First-principles data

At the HSE06 level, ordered In$_{0.25}$Al$_{0.75}$Sb$_{0.25}$As$_{0.75}$ (P3m1, #156) (under biaxial strain of +2% in the (0001) plane, other dimensions fixed) shows a computed band gap E$_{g}$ of 1.01 eV.
According to MACE-MPA-0 (machine-learned potential), Fe$_{4}$TiSi$_{3}$ (P4/mmm, #123) (-2% isotropic strain within the (001) plane) has a strain-induced change in total energy of 12.98 meV atom⁻¹ and a mean in-plane stress σ$_{∥}$ (positive = tensile) of -9.706 GPa.
According to SevenNet-0 (machine-learned potential), ordered Rb$_{0.25}$Na$_{0.75}$GaH (Pm, #6) (remark: without LO-TO splitting) has a top zone-centre optical mode of 1438 cm⁻¹.
At the PET-OMat-S (machine-learned potential) level, NaBSe2 (I-42d) shows a lowest zone-center optical phonon frequency (negative if imaginary) of 72.54 cm⁻¹.
According to TM, Pt3Fe2Co (Pmm2) has a net spin moment of 1.45 μB/atom.
According to HSE06, K2NiCl5 (I4mm) has a maximum spin magnetic moment on a single atom of 0.961 Bohr magnetons.
At the PBEsol level, Os$_{8}$Al (I4/mmm, #139) shows a near-Fermi-level density of states (DOS, window half-width ≈ 0.2 eV) of 1.120 states/eV per atom.
According to HSE06, HfFe2Pd9 (P4/mmm) (+1% biaxial strain in the (110) plane) has a computed band gap E$_{g}$ of 0.00 eV.
At the r2SCAN level, MnGeO3 (C2/c) (spins alternating (001) planes) shows a net spin moment of 0.00 μB/atom.
At the PET-OMat-S (machine-learned potential) level, MgAu$_{2}$In (Fm$\bar{3}$m, #225) shows a bulk elastic modulus of 82 GPa.
At the r2SCAN+D3(BJ) level, La$_{2}$S$_{2}$Se (R$\bar{3}$m, #166) shows a lowest zone-center optical phonon frequency (negative if imaginary) of 53.96 cm⁻¹.
At the HSE06 level, VCu3 (P63/mmc) (remark: not the ground state) shows a bulk elastic modulus of 114 GPa.
At the PBEsol level, TiCo$_{6}$Ge$_{6}$ (P6/mmm, #191) shows a volume of 12.5 Å^3/atom.
At the r2SCAN+SOC level, CaCoIn (Pnma, #62) (external pressure of 1 GPa) shows a near-Fermi-level density of states (DOS, window half-width ≈ 0.4 eV) of 0.960 states/eV per atom.
At the r2SCAN level, Y$_{3}$Pd$_{2}$Al$_{7}$ (R$\bar{3}$m, #166) shows a volume of 18.8 Å^3/atom.
At the MACE-MPA-0 (machine-learned potential) level, MnFe$_{5}$PtNi (Amm2, #38) shows a lowest zone-center optical phonon frequency (negative if imaginary) of 103.8 cm⁻¹.